Simulation summary

C13H11ClO3 (space group P2_1) / r²SCAN+rVV10 / distance to the convex hull: 268 meV atom⁻¹ / cohesive energy: 5.03 eV per atom / ρ: 1.55 g/cm3
VCl5 (space group P-1) / r²SCAN+rVV10 / distance to the convex hull: 0.0 meV atom⁻¹ / cohesive energy: 3.19 eV per atom / ρ: 2.69 g/cm3